formula	symmetry	method	formation energy [eV/atom]
HfNbN	P4/nmm	r²SCAN	-1.23